Compound & Space group & System & Functional & Remark & Result \\
\hline
FeNiPt & P3m1, trigonal & (11-20) surface plane, 5.3 Å film & DFT (r2SCAN) & - & density of states within about 0.2 eV of the Fermi level 0.782 states/eV per atom; spin polarisation near the Fermi level -51.87 %; largest spin moment on one atom 3.217 μB \\
L12 Au3Ni & - & (111) surface plane, 6.9 Å film & DFT (PBE) & doubtful & density of states within about 0.2 eV of the Fermi level 0.699 states/eV per atom \\
BaMg2Pb2 & P4/nmm & (100) surface, 9.9 Å film & DFT (PBE) & - & density of states within about 0.2 eV of the Fermi level 0.372 states/eV per atom \\
Al2CuNi & Cm, monoclinic & (010) surface plane, 8.7 Å film & DFT (PBE) & - & density of states within about 0.2 eV of the Fermi level 0.406 states/eV per atom \\
NiSb2 & Pnnm & - & DFT (r2SCAN) & - & density of states within about 0.2 eV of the Fermi level 0.400 states/eV per atom \\
AgAlLi2 & F-43m, cubic & (110) surface plane, 11.0 Å film & PBE+D4 & - & density of states within about 0.2 eV of the Fermi level 0.389 states/eV per atom \\
tetragonal Al3Zr & - & (100) surface plane, 8.0 Å film & DFT (PBEsol) & - & density of states within about 0.2 eV of the Fermi level 0.507 states/eV per atom \\
NiSi4Ti & R-3m, rhombohedral & - & DFT (PBEsol) & - & density of states within about 0.2 eV of the Fermi level 0.343 states/eV per atom \\
CN2Nb2Ta & Immm, orthorhombic & (001) surface plane, 18.7 Å film & DFT (PBEsol) & - & density of states within about 0.2 eV of the Fermi level 0.430 states/eV per atom \\
Al3NiRu2 & Cmmm, orthorhombic & (010) surface plane, 6.2 Å film & DFT (PBE) & - & density of states within about 0.2 eV of the Fermi level 0.558 states/eV per atom \\
L12 Fe3Pt & Pm-3m & (111) surface, 8.5 Å film & revPBE & - & density of states within about 0.2 eV of the Fermi level 1.130 states/eV per atom; spin polarisation near the Fermi level -76.65 %; largest spin moment on one atom 2.903 μB \\
CuHf2Ni & Amm2, orthorhombic & (010) surface plane, 9.7 Å film & WC & - & density of states within about 0.2 eV of the Fermi level 0.961 states/eV per atom \\
MnPdGe & - & (10-10) film, about 10 Å thick, with Ni for the outermost Pd & DFT (r2SCAN) & - & density of states within about 0.2 eV of the Fermi level 0.395 states/eV per atom; spin polarisation near the Fermi level -6.13 %; largest spin moment on one atom 3.945 μB \\
Se3TeTiZr & Pm, monoclinic & two-dimensional crystal, 5 layers & DFT (LDA) & doubtful: differences from other cells or methods may come from unequal k-meshes, smearings or other settings & density of states within about 0.2 eV of the Fermi level 0.278 states/eV per atom \\
IrRu & P-3m1, trigonal & (10-10) surface plane, 9.4 Å film & DFT (PBEsol) & - & density of states within about 0.2 eV of the Fermi level 1.316 states/eV per atom \\
AgAl3 & C2/m, monoclinic & (001) surface plane, 4.8 Å film & DFT (LDA) & - & density of states within about 0.2 eV of the Fermi level 0.371 states/eV per atom \\
PdPtSTe & R3m & - & DFT (r2SCAN) & - & density of states within about 0.2 eV of the Fermi level 0.527 states/eV per atom; mean Fermi velocity 6.455 10⁵ m/s \\
FeGeHf & P-62m, hexagonal & (10-10) surface plane, 11.2 Å film & DFT (PBEsol) & - & density of states within about 0.2 eV of the Fermi level 0.778 states/eV per atom; largest spin moment on one atom 2.000 μB \\
C2NiY & Amm2, orthorhombic & - & DFT (PBEsol) & - & density of states within about 0.2 eV of the Fermi level 0.315 states/eV per atom; mean Fermi velocity 3.561 10⁵ m/s \\
hcp Cs & - & - & DFT (PBEsol) & - & density of states within about 0.2 eV of the Fermi level 1.245 states/eV per atom; mean Fermi velocity 4.973 10⁵ m/s \\
NaTl-type LiZn & Fd-3m, cubic & (111) surface plane, 14.2 Å film & PBE+D3(BJ) & doubtful: the k-mesh, or the interpolation on it, may be too coarse & density of states within about 0.2 eV of the Fermi level 0.340 states/eV per atom \\
CuMgO2 & I4_1/amd, tetragonal & (001) surface plane, 6.8 Å film & PW91 & - & density of states within about 0.2 eV of the Fermi level 0.354 states/eV per atom \\
MoW & Cmmm, orthorhombic & (010) surface plane, 13.5 Å film & DFT (PBE) & - & density of states within about 0.2 eV of the Fermi level 0.703 states/eV per atom \\
NiSe & P4/nmm & sheet, 3 layers & optB86b-vdW & - & density of states within about 0.2 eV of the Fermi level 1.230 states/eV per atom \\